Calculated properties

r²SCAN+rVV10 gives a delafossite PtCoO$_2$(01$\bar{1}$2)/tetragonal InGaP$_2$(100) [zincblende (110)] junction a minimum interfacial distance of 1.72 Å and a potential step due to the interface dipole of 0.34 eV.
r²SCAN+rVV10 gives an orthorhombic sodium tetrafluoroaluminate (010)/hexagonal zinc oxide (11$\bar{2}$0) junction a W$_{sep}$ of 0.46 J m⁻², a minimum interfacial distance of 2.26 Å and a potential step due to the interface dipole of -1.00 eV.